Compound	Space group	Method	Result
Mg₂RhIn	P6₃/mmc, hexagonal	DFT (r2SCAN)	ρλ figure of merit along the worst transport axis 12.8 ×10⁻¹⁶ Ω m²
AgAu6	R-3	DFT (r2SCAN)	ρλ figure of merit along the worst transport axis 10.6 ×10⁻¹⁶ Ω m²
WMo₂Fe	Cmm2, orthorhombic	DFT (r2SCAN)	ρλ figure of merit along the worst transport axis 28.5 ×10⁻¹⁶ Ω m²
Tl₃MnO₆	R3̄, rhombohedral	DFT (r2SCAN)	ρλ figure of merit along the worst transport axis 62.8 ×10⁻¹⁶ Ω m²; transport spin polarization 10 %
Sc₂Mg₃Al₂	Cmmm, orthorhombic	DFT (r2SCAN)	ρλ figure of merit along the worst transport axis 37.3 ×10⁻¹⁶ Ω m²
Sc4Ir3Zn	R-3m	DFT (r2SCAN)	ρλ figure of merit along the worst transport axis 19.8 ×10⁻¹⁶ Ω m²
LaIrPtGa5	Imm2	DFT (r2SCAN)	ρλ figure of merit along the worst transport axis 24.9 ×10⁻¹⁶ Ω m²
PdCuAg14	Amm2	DFT (r2SCAN)	ρλ figure of merit along the worst transport axis 13.0 ×10⁻¹⁶ Ω m²
Y₄Rh₃Cu	P4/mmm, tetragonal	DFT (r2SCAN)	ρλ figure of merit along the worst transport axis 12.8 ×10⁻¹⁶ Ω m²
ZrCuAl₂	R3̄m, rhombohedral	DFT (r2SCAN)	ρλ figure of merit along the worst transport axis 34.0 ×10⁻¹⁶ Ω m²
Y₄CuGe₈	Pmm2, orthorhombic	DFT (r2SCAN)	ρλ figure of merit along the worst transport axis 106 ×10⁻¹⁶ Ω m²
BaPd₂Sn₅	Immm, orthorhombic	DFT (r2SCAN)	ρλ figure of merit along the worst transport axis 31.3 ×10⁻¹⁶ Ω m²